DFT results

Crystal & Space group & Theory & Result & lab value \\
\hline
Cu2SiSe3 & Cc & r²SCAN+rVV10 & crystallographic density D$_x$ 5.32 g/cm³; formation energy with respect to competing phases 17 meV per atom; E$_{coh}$ 3.88 eV atom⁻¹ & density = 5.237 g/cm³ (β, monoclinic, X-ray density) \\
Mn4CoNi3Ge4 & Pm & r2SCAN & crystallographic density D$_x$ 7.76 g/cm³; formation energy with respect to competing phases 25 meV per atom; E$_{coh}$ 4.21 eV atom⁻¹; total density of states (TDOS) at E$_F$ 0.39 per eV per atom & - \\
C$_2$N$_2$ & Pbca, orthorhombic & r2SCAN & crystallographic density D$_x$ 1.23 g/cm³; formation energy with respect to competing phases 736 meV per atom; E$_{coh}$ 5.47 eV atom⁻¹ & - \\
anti-Ruddlesden-Popper Ca$_4$Sb$_2$O & I4/mmm, tetragonal & r²SCAN+rVV10 & crystallographic density D$_x$ 3.95 g/cm³; E$_{coh}$ 4.35 eV atom⁻¹ & - \\
CaFe$_5$As$_3$ & P2$_1$/m, monoclinic & r2SCAN & crystallographic density D$_x$ 6.62 g/cm³; formation energy with respect to competing phases 41 meV per atom; E$_{coh}$ 4.10 eV atom⁻¹; total density of states (TDOS) at E$_F$ 0.40 per eV per atom & - \\
Ba5Ru2O10 & P63/mmc & r2SCAN & crystallographic density D$_x$ 6.31 g/cm³; formation energy with respect to competing phases 9 meV per atom; E$_{coh}$ 5.36 eV atom⁻¹ & - \\
InMo$_3$Te$_3$ & P6$_3$/m, hexagonal & r²SCAN+rVV10 & crystallographic density D$_x$ 7.32 g/cm³; formation energy with respect to competing phases -8 meV per atom; E$_{coh}$ 4.27 eV atom⁻¹ & - \\
ZrSe$_2$S & P2$_1$/m, monoclinic & r²SCAN+rVV10 & crystallographic density D$_x$ 5.13 g/cm³; formation energy with respect to competing phases -14 meV per atom; E$_{coh}$ 4.95 eV atom⁻¹ & - \\